- Fe<sub>5</sub>Na<sub>8</sub>O<sub>10</sub> (Cm): r2SCAN net magnetization 0.78 μB/atom
- NiBi2SnO6 (Cm): PBE (remark: not the ground state) net magnetization 0.20 μB/atom
- TaCoSr<sub>4</sub>O<sub>8</sub> (Cmmm): PBE+U net magnetization 0.00 μB/atom
- AlCr<sub>2</sub>VO<sub>6</sub> (R3), +1% biaxial strain in the (0001) plane: PW91 (remark: not the ground state) net magnetization 0.80 μB/atom
- Y2MnCrO6 (P-6m2): PBEsol net magnetization 0.70 μB/atom
- Mn4Te3Se (R-3m), -0.75% uniaxial strain along [0001]: PBE net magnetization 0.00 μB/atom
- Cr<sub>4</sub>MgSe<sub>8</sub> (R3m): LDA net magnetization 0.78 μB/atom
- K2NiF4 (I4/mmm): PBE net magnetization 0.00 μB/atom
- VSeO<sub>5</sub> (Pnma), on the lattice of SnSeO5: HSEsol net magnetization 0.14 μB/atom
- Co<sub>3</sub>Ti<sub>3</sub>Ge<sub>2</sub>Si (P-62m): PBEsol net magnetization 0.03 μB/atom
- Cr<sub>2</sub>PBi (P-6m2): LDA net magnetization 1.51 μB/atom
- Ga<sub>2</sub>FeTe<sub>4</sub> (P-42m): PBE (remark: not the ground state) net magnetization 0.55 μB/atom
- Ti<sub>4</sub>Cu<sub>3</sub>CaO<sub>12</sub> (Im-3), -1.5% biaxial strain in the (111) plane: PBEsol net magnetization 0.15 μB/atom
- Cr<sub>2</sub>ZnO<sub>4</sub> (I4<sub>1</sub>/amd): PBEsol0 net magnetization 0.00 μB/atom
- Na3Li3NiO4 (P63mc): PBE+U net magnetization 0.18 μB/atom
- Pd<sub>3</sub>Pt<sub>3</sub>CoMn (P-4m2): PBEsol net magnetization 0.94 μB/atom
- MnSi2O5 (C2/c), spins alternating (001) planes: PBEsol net magnetization 0.00 μB/atom
- CrSe2, sheet: LDA net magnetization 0.70 μB/atom
- Mn<sub>2</sub>Au<sub>2</sub>OF<sub>6</sub> (Fd-3m): r2SCAN net magnetization 0.73 μB/atom
- Ag14Co2O9 (P-3): r2SCAN net magnetization 0.30 μB/atom
- AlCdCoRu (P4mm): revPBE net magnetization 0.30 μB/atom
- Pb<sub>2</sub>MnCa (I4/mmm), on the lattice of SrMnPb2: PBEsol net magnetization 0.98 μB/atom
- FeCo<sub>2</sub>CSn (P4/mmm): PBE net magnetization 0.49 μB/atom
- GdSO<sub>4</sub>Cl (P2<sub>1</sub>/c): PBE+U net magnetization 1.00 μB/atom